We ran r2SCAN molecular dynamics on one impact of a neutral 25 eV He atom on clean (100)-oriented tungsten surface (normal incidence, impact line 1.81 Å from one top W atom and 1.89 Å from another top W atom, slab at 0 K) (remark: the total energy wasn't well conserved; one trajectory, not a mean) and found that its kinetic energy of the scattered He is 7.16 eV and its kinetic energy of reflected helium normalised to its impact energy (E/E$_{0}$) is 28.7 %.